DFT results

Task: estimate the rVV10 result for Ta6Te3S [Amm2] (-2% uniaxial strain along [010]).
Answer: calculated VBM–CBM gap 0.00 eV